Task: estimate the PBEsol ΔSCF on r2SCAN geometries result for the (C_N + Mg_B) complex in cubic BN (charge 0, atom: B with 1 C at 1.55 Å and 3 N at 1.56 to 1.60 Å, 1.5 Å from the defect) (remark: such values missed their lab check, which had only other elements).
Answer: ΔBE(B 1s) vs. defect-free bulk -0.50 eV